First-principles data

Within MACE-MPA-0 (machine-learned potential), CaZn$_2$GaAl intermetallic in No. 44 (remark: without LO-TO splitting) is found to have a highest zone-center phonon frequency of 226 cm-1.
Within PBEsol, NaLiH2Se2 in Pnn2 is found to have a static dielectric constant of 7.4.